DFT results

Within MPB, on r²SCAN with the gap of HSE06, LaYAl2O6 (Pmc21) is found to have a lower wavelength bound of a waveguide's anomalous-dispersion regime of 513 nm.

Within DD-RSH-CAM with spin-orbit coupling, ordered BeTe0.25Se0.75 (I-42m) is found to have a calculated DD-RSH-CAM minimum direct gap minus fundamental gap of 0.00 eV.

BeAl2Te4 (Amm2) (temperature: 300) was studied in Boltzmann equation in PET-MAD, on a structure that the potential relaxed and DFT didn't, where its relative weight of the Wigner coherence term in κ_lat at 300 K (BTE with an ML interatomic potential) equals 1.00 %, its proportion of heat-carrying phonon scattering due to 4-phonon interactions at 300 K (Peierls-Boltzmann equation, machine-learning force field) equals 11.0 %, its thermal-conductivity-weighted median phonon mean free path at 300 K from the BTE with a machine-learning interatomic potential equals 26.8 nm, its 300 K lattice thermal conductivity (LTC) along a from the Peierls–Boltzmann equation using a machine-learned potential equals 7.32 W m-1 K-1, its lattice thermal conductivity κb at 300 K from BTE calculations with an ML potential equals 3.43 W m-1 K-1 and its κL along c at 300 K (MLIP-BTE) equals 2.23 W m-1 K-1.

Within r²SCAN+rVV10, Na2SbBr5 (C2) is found to have a net spin moment of 0.00 μB/atom.

Within DFT (LDA), a (010)-oriented surface of Sc4TiO8 (Amm2) is found to have a specific surface energy of 1.04 J/m^2.

Within DFT (r2SCAN), Sc3ZrN4 (I4/mmm) is found to have a ΔHf of -2.17 eV/atom.

La3Y9Sc7Al12SbO48 (R3) was studied in DFT (r2SCAN), where its volumetric mass density equals 4.70 g/cm3, its ΔE vs. competing phases equals 38 meV/atom and its atomisation energy per atom equals 6.83 eV/atom.

CsSr2As (R-3m) was studied in r²SCAN+rVV10, harmonic, where its lowest Γ-point optical phonon frequency (r2SCAN, negative if imaginary) equals 10 1/cm, its r2SCAN frequency of the highest-lying Γ phonon before the LO-TO correction equals 150 1/cm, its lowest cell-doubling phonon frequency (r2SCAN, negative if imaginary) equals 5 1/cm, its most negative vibrational frequency with the r2SCAN meta-GGA (0 if all frequencies are real) equals 0 1/cm, its max. phonon freq. (r2SCAN) equals 165 1/cm and its mode-averaged phonon frequency ω_avg from the r2SCAN meta-GGA equals 86 1/cm.